HfPtSi (hafnium platinum silicide) [P2_1/m], neutral v_Pt (next to 6 Hf, 2 Pt and 4 Si), 36-atom supercell by DFT-r2SCAN → average DOS within approximately ±0.4 eV of the Fermi level 0.290 states/eV per atom
Ti3MoCo2Si3 (titanium molybdenum cobalt silicide) [Amm2], (010) facet, slab thickness = 21.5 Å by r2SCAN+rVV10 → E_vac − EF 4.2 eV
K2HfH6 [P-62m], (10-10) surface, 21.7 Å film by DFT-HSE06 → calculated band gap Eg 3.9 eV
Pb7F12Cl2 [P-6], neutral v_F (1-fold site), vs. pure elements, 42 atoms/cell by DFT-r2SCAN → E_f 5.3 eV